Calculated properties

| Crystal | Space group | Case | Functional | Remark | Result |
|---|---|---|---|---|---|
| Bi2InTe4 | R-3m | - | rev-vdW-DF2 | - | E_form -0.23 eV/atom |
| MnCoAl2 | Fm-3m | no spin | DFT-r2SCAN | - | ρ 5.96 g/cc; atomization energy per atom 3.94 eV/atom; total DOS at the Fermi energy 1.647 per eV per atom |
| Sr7W4O19 | C2/m | - | r2SCAN+rVV10 | - | atomic volume 13.1 A^3/atom |
| BiO2 | C2/c | neutral vacancy on the O sublattice | DFT-r2SCAN | - | vacancy-induced Δμ_tot 0.00 μ_B |
| AgCd2AlTe4(100) surface | I-4 | - | r2SCAN+rVV10 | - | specific surface energy 0.56 J m⁻² |
| Mg2SnSe4 | I-4 | - | r2SCAN+rVV10 | - | bulk modulus K 33 GPa |
| Hg3CdSe4 | Pmn2_1 | vacancy on the Se sublattice | a hydrogen-like model (on r2SCAN+rVV10's band mass) | a hydrogen-like estimate | HSE06 energy separation between the deepest anion vacancy level and the nearer band edge 0.01 eV; donor ionisation energy EC − ED calculated with HSE06 0.00 eV |
| Na2SnO3 | Cmcm | no spin | r2SCAN+rVV10 | - | ρ 4.07 g/cc; atomization energy per atom 4.17 eV/atom |